{"compound": "orthorhombic Cd₂HgZnSe₄", "space_group": "Amm2", "system": "neutral vacancy on the Se sublattice (next to 2 Cd and 2 Zn), 32-atom cell", "method": "r2SCAN", "mean radial shift ⟨Δr⟩ of the defect's first neighbours (negative if inward) [Å]": -0.003, "greatest distance moved by any host atom [Å]": 0.710}
{"compound": "tetragonal ScV₂Ga₄", "space_group": "I4/mmm", "system": "neutral antisite Ga on the Sc sublattice, 28-atom cell", "method": "r2SCAN", "density of states within about 0.4 eV of the Fermi energy [states/eV per atom]": 0.529}
{"compound": "tetragonal CaSc₄Ni₅", "space_group": "P4/mmm", "system": "(110) face, 6.7 Å film", "method": "PBEsol", "surface energy per unit area [J/m²]": 1.37}
{"compound": "monoclinic AgInSe₂O₈", "space_group": "C2/m", "system": "neutral vacancy on the O sublattice (site 3 of 3), 36-atom cell", "method": "HSE06", "calculated max. energy gap near E_F [eV]": 3.020, "calculated E_LUMO − E_HOMO [eV]": 3.020}
{"compound": "tetragonal SrPdAl₃", "space_group": "I4mm", "system": "(100) face, 8.7 Å film", "method": "optB86b-vdW", "workfunction [eV]": 3.87}
{"compound": "monoclinic Ti₇RhAl₄C₄", "space_group": "C2/m", "system": "close pair", "method": "LDA", "density of states within about 0.4 eV of the Fermi energy [states/eV per atom]": 0.441}
{"compound": "tetragonal CaZn₄Ge₃", "space_group": "P4/mmm", "system": "neutral vacancy on the Ge sublattice (8-fold site), 32-atom cell, from the pure elements", "method": "r2SCAN", "remark": "doubtful", "formation enthalpy [eV]": 0.34}
{"compound": "cubic Y₃Cu₃Sb₄", "space_group": "I4̄3d", "method": "r2SCAN", "a-axis length [Å]": 9.568}
{"compound": "Chevrel-phase KMo₆S₈", "system": "neutral O interstitial, 30-atom cell", "method": "HSE06", "density of states within about 0.4 eV of the Fermi energy [states/eV per atom]": 0.260}
{"compound": "triclinic NbSe₂Cl₂", "space_group": "P1̄", "system": "isolated sheet, 1 layer", "method": "PET-OMat-S+D3(BJ) (machine-learned potential)", "cleavage energy [J/m²]": 0.30}
{"compound": "trigonal BaSi₂", "space_group": "P3̄m1", "system": "(112̄0) face, 10.1 Å film", "method": "PBEsol", "workfunction [eV]": 3.15}
{"compound": "hexagonal SrAuAs", "space_group": "P6̄m2", "system": "Cu on the Au site (site 2 of 2), 1 in 12", "method": "r2SCAN", "density of states within about 0.4 eV of the Fermi energy [states/eV per atom]": 0.117}
{"compound": "Ruddlesden-Popper K₃Ni₂F₇", "system": "neutral vacancy on the F sublattice (site 1 of 3), 24-atom cell", "method": "DD-r2SCANH", "remark": "not the ground state", "calculated max. energy gap near E_F [eV]": 4.471, "calculated E_LUMO − E_HOMO [eV]": 3.607, "total spin moment m_s of the cell [Bohr magnetons]": 7, "maximum atom-resolved spin moment [Bohr magnetons]": 1.859}
{"compound": "ZrNb7Ni", "space_group": "Imm2", "method": "r2SCAN", "mean separation ⟨d⟩ between niobium and its 12 closest neighbors [Å]": 2.972}
{"compound": "tetragonal TiHfNbC₃", "space_group": "I4mm", "method": "PET-OMAD-S (machine-learned potential)", "frequency of the lowest Γ-point optical mode (negative values denote imaginary frequencies) [1/cm]": 150.2}
{"compound": "trigonal VW₃CN₃", "space_group": "P3m1", "system": "neutral vacancy on the W sublattice (site 1 of 3), 32-atom cell, from the pure elements", "method": "r2SCAN", "formation enthalpy [eV]": 2.03}
{"compound": "monoclinic Pd₂AuAg₂In₂", "space_group": "C2/m", "method": "HSE03", "calculated electronic band gap [eV]": 0.00}
{"compound": "monoclinic CdSnPSb", "space_group": "Cc", "method": "HSE06", "formation energy per atom [eV per atom]": -0.11}
{"compound": "hexagonal Ta₂RuAl₃", "space_group": "P6₃/mmc", "system": "neutral vacancy on the Ru sublattice, 36-atom cell, from the pure elements", "method": "MS1", "remark": "doubtful: it includes the strain energy of another functional's geometry", "formation enthalpy [eV]": 2.74}
{"compound": "orthorhombic Ti₃Pt₃Ge₂Si", "space_group": "Imm2", "system": "(100) face, 8.3 Å film", "method": "PBEsol", "valence band maximum below the vacuum level [eV]": 4.30}
{"compound": "rhombohedral Eu₂PI", "space_group": "R3̄m", "system": "(112̄0) face, 4.3 Å film", "method": "HISS", "total magnetic moment per atom [μ_B/atom]": 3.50}
{"compound": "cubic Mg₂Rh₆C", "space_group": "Fm3̄m", "system": "(111) face, 9.0 Å film", "method": "PBEsol", "workfunction [eV]": 4.77}
{"compound": "Sc4Au3Ge", "space_group": "R-3m", "method": "PET-MAD-S 1.6 (machine-learned potential)", "frequency of the lowest Γ-point optical mode (negative values denote imaginary frequencies) [1/cm]": 39.08}
{"compound": "monoclinic AgGaTe₂", "space_group": "P2₁/c", "system": "(100) face, 7.6 Å film", "method": "BEEF-vdW", "calculated electronic band gap [eV]": 1.53, "experiment": "bulk AgGaTe2 (chalcopyrite, I-42d): band gap 1.32 eV (direct)"}
{"compound": "cubic Ra₂TlTaO₆", "space_group": "Fm3̄m", "system": "Zn on the Tl site, 1 in 4", "method": "r2SCAN", "total spin moment m_s of the cell [Bohr magnetons]": 1, "maximum atom-resolved spin moment [Bohr magnetons]": 0.102}
{"compound": "rhombohedral VMo₄", "space_group": "R3̄m", "system": "Nb on the vanadium site, 1 in 7", "method": "r2SCAN", "a-axis length [Å]": 4.421, "length of lattice vector c [Å]": 13.53, "⟨d_NN⟩ (dopant site, 8-fold coordination) [Å]": 2.738, "relative variation of the volume per atom [%]": 0.895}
{"compound": "orthorhombic La₂OS₂", "space_group": "Cmc2₁", "method": "r2SCAN", "m_e* [m0]": 0.67}
{"compound": "trigonal ZnHfN₂", "space_group": "P3m1", "system": "Ge on the N site (6-fold site), 1 in 18", "method": "DD-RSH-CAM", "total spin moment m_s of the cell [Bohr magnetons]": 1, "maximum atom-resolved spin moment [Bohr magnetons]": 0.321}
{"compound": "Hf2Zr6AsP7", "space_group": "Fmm2", "system": "close pair", "method": "SCAN+rVV10", "remark": "doubtful: it includes the strain energy of another functional's geometry", "energy change ΔE on forming the pair from isolated defects [eV]": -0.002}
{"compound": "rhombohedral HfZrTi₂N₄", "space_group": "R3̄m", "system": "(112̄0) face, 4.7 Å film", "method": "BLYP", "calculated electronic band gap [eV]": 0.00}
{"compound": "Ta₃Mo", "system": "(100)-oriented film, about 9 Å thick ({110} on the underlying cubic axes), with Cr for the outermost Mo", "method": "PBEsol", "average nearest-neighbor distance ⟨d_NN⟩ [Å]": 2.632, "thickness d from the bottommost to the topmost atom [Å]": 6.632, "substituent–host nearest-neighbor distance in the film [Å]": 2.525}
{"compound": "SrN", "space_group": "C2/m", "method": "MACE-MPA-0 (machine-learned potential)", "cell volume per atom [Å³/atom]": 22.3}